Computed values

1. VMoGe₄ (vanadium molybdenum germanide) in Cmmm: DFT-r2SCAN λe-ph 0.235, electron mean free path λ (300 K) 8.441 nm
2. Zr2AuB2 in Cmmm, on the lattice of Ti2AuB2: DFT-r2SCAN λe-ph 0.360, electron mean free path λ (300 K) 11.53 nm
3. W-Mo compound W₃Mo in Fm3̄m: DFT-r2SCAN λe-ph 0.286, electron mean free path λ (300 K) 15.79 nm
4. Ti-Sn compound Ti₃Sn in Pmmn, at the lattice parameters of Ti₃Al: DFT-PBEsol λe-ph 0.648, electron mean free path λ (300 K) 1.821 nm
5. Mg-Cu-Pd-Au compound MgCuPdAu in Pmmm, at the lattice parameters of MgPtPdAu: DFT-PBEsol λe-ph 0.133, electron mean free path λ (300 K) 31.09 nm
6. Ba-Pd-Al compound BaPd₂Al in Pmmn: DFT-r2SCAN λe-ph 0.238, electron mean free path λ (300 K) 13.09 nm
7. LaYGaZn in F-43m, on the lattice of LaYGaAl: DFT-r2SCAN λe-ph 0.485, electron mean free path λ (300 K) 5.014 nm
8. Heusler Zn₂AgAu, at the lattice parameters of ScAgZn₂: DFT-PBEsol λe-ph 0.614, electron mean free path λ (300 K) 9.573 nm
9. Rh-Sn compound RhSn₂ in Fm3̄m: DFT-r2SCAN λe-ph 0.469, electron mean free path λ (300 K) 9.340 nm
10. ScNiCu in Imma: DFT-r2SCAN λe-ph 0.320, electron mean free path λ (300 K) 5.469 nm
11. Ta₂ZrC₃ (tantalum zirconium carbide) in Immm: DFT-PBEsol λe-ph 0.592, electron mean free path λ (300 K) 5.956 nm
12. YTiAl4 in F-43m: DFT-r2SCAN λe-ph 0.110, electron mean free path λ (300 K) 15.02 nm
13. Co-Ni-Cu-Al compound CoNiCuAl₃ in P3m1, +0.8% (112̄0) biaxial strain: DFT-PBEsol λe-ph 0.211, electron mean free path λ (300 K) 17.02 nm
14. Ga₂NP in R3m, +2% strain applied along the [11̄00] axis: DFT-PBEsol (remark: doubtful) λe-ph 0.123, electron mean free path λ (300 K) 29.05 nm
15. Zr-Cu-Ga compound Zr₆CuGa in Pm3̄: DFT-r2SCAN λe-ph 0.881, electron mean free path λ (300 K) 3.781 nm
16. Ta-Al compound TaAl₂ in Pmmn: DFT-r2SCAN λe-ph 0.499, electron mean free path λ (300 K) 6.972 nm